First-principles data

[r2SCAN meta-GGA] GaPd12Hf3 (P4/mmm, No. 123): electronic DOS at the Fermi energy = 0.13 per eV per atom
[r2SCAN+rVV10] stannite HgCu2GeTe4: electronic DOS at the Fermi energy = 0.030 per eV per atom
[r2SCAN meta-GGA] Cu3PtPd12 (P4/mmm, No. 123): electronic DOS at the Fermi energy = 1.15 per eV per atom
[r2SCAN meta-GGA] CuNi4La (Cmmm, No. 65): electronic DOS at the Fermi energy = 0.73 per eV per atom
[r2SCAN meta-GGA] GaAu (Cmcm, No. 63): electronic DOS at the Fermi energy = 0.30 per eV per atom
[r2SCAN meta-GGA] Al5Sr (P6/mmm, No. 191): electronic DOS at the Fermi energy = 0.40 per eV per atom
[r2SCAN+rVV10] pentavanadium octasulfide (V5S8) (P312, No. 149): electronic DOS at the Fermi energy = 0.22 per eV per atom
[r2SCAN meta-GGA] Ti3AsN (Cmcm, No. 63): electronic DOS at the Fermi energy = 0.44 per eV per atom